[PBEsol] CsRb2TaTe4 [I-42m]: hole eff. mass (directional harmonic avg.) = 0.796 m₀, elastic stiffness c11 = 25.82 GPa, elastic stiffness c12 = 4.20 GPa, elastic stiffness c13 = 3.95 GPa, elastic stiffness c33 = 26.95 GPa
[rev-vdW-DF2] PbCd2Se2S [Cm] (remark: doubtful): hole eff. mass (directional harmonic avg.) = 0.934 m₀
[r2SCAN+D3(BJ)-ATM] Ca3LaY3O9 [R3] (remark: doubtful): hole eff. mass (directional harmonic avg.) = 2.301 m₀
[r2SCAN] AgAuAl2O4 [P-6m2]: hole eff. mass (directional harmonic avg.) = 0.482 m₀
[r2SCAN] SrBeSbH [P3m1]: hole eff. mass (directional harmonic avg.) = 0.419 m₀
[r2SCAN+D4] InGaAl4Te6 [Cm]: hole eff. mass (directional harmonic avg.) = 0.499 m₀, ΔH_mix relative to GaAl2Te3 (C2/m) and InAl2Te3 (C2/m) = 3.006 meV atom⁻¹
[LDA] Zn2Ge2P3As [C2]: hole eff. mass (directional harmonic avg.) = 0.169 m₀
[PBEsol] LaBS3 [C2/m]: hole eff. mass (directional harmonic avg.) = 0.639 m₀